With HSE06, we obtain for Y₂MgB₄O₁₀ (space group P2₁/c) a calculated least direct gap of 7.03 eV. Calculations on RhBi(001) surface (space group P4/nmm) with optB86b-vdW yield a work function of 3.9 eV. With r2SCAN, we obtain for RhAl₂ (space group Fm-3m) a shear modulus of 39 GPa and a Young's modulus of 107 GPa. With HSE06, we obtain for Sr₂Pt(OH)₂S₂ (space group C2/m) a volume of 18 Å³ per atom. With HSE06, we obtain for NaLiZnTe2 (space group P3m1) a calculated least direct gap of 1.78 eV and a calculated band gap with spin-orbit coupling of 1.49 eV. With r²SCAN+rVV10, we obtain for TlSbSi2Se6 (space group P-1) a volume of 30 Å³ per atom. With r²SCAN+rVV10, we obtain for ordered RbCd₀.₅Zn₀.₅HTe (space group Pmc2₁) a shear modulus of 15 GPa and a Young's modulus of 37 GPa. With r2SCAN, we obtain for Hf3H2S2 (space group I-4m2) a magnetic moment of 0.0 μB per atom. With r2SCAN, we obtain for Hf₉Si₈N₁₆ (space group P31m) (treated as non-magnetic) a density of 8.28 g/cm³, a cohesive energy of 6.59 eV/atom and a states at Fermi level of 0.095 per eV per atom. With HSE06, we obtain for Mg₂Zn₂(NH₂)₃F₅ (space group P1) a volume of 14 Å³ per atom. With r2SCAN, we obtain for CsTi2As2O (space group P4/mmm) a volume of 22 Å³ per atom. With r2SCAN, we obtain for Be₂B₂O₅ (space group Pbcn) a volume of 10 Å³ per atom. Calculations on CrNbO₄ (chromium orthoniobate) (space group I4₁md) with r2SCAN yield a formation energy of -2.7 eV per atom. With r2SCAN, we obtain for Ti₄Re₂OsPd(112) surface (space group P4/mmm) a surface energy of 2.9 J/m². Calculations on V₂SiS₄ (space group Pnma) with HSE06 yield a calculated least direct gap of 2.79 eV. With r2SCAN, we obtain for Be4ZrN4 (space group P4/nbm) a volume of 8 Å³ per atom.